Calculated properties

Ba2Cu2S3 (No. 12) / DFT-r2SCAN / density 4.57 g/cm³ / energy above competing phases 69 meV/atom / cohesive energy 4.39 eV/atom